First-principles data

DFT-r2SCAN predicts that cubic Os2RaO6 (Fd-3m) has a net magnetization of 0.0 μ_B/atom.

r2SCAN+rVV10 gives tetragonal BeCN2 (I-4m2) a net magnetization of 0.0 μ_B/atom.

r2SCAN+U predicts that orthorhombic Co2Ba2O5 (Pba2) has a net magnetization of 0.0 μ_B/atom.

r2SCAN+rVV10 gives orthorhombic HgTlF3 (Pnma) a net magnetization of 0.0 μ_B/atom.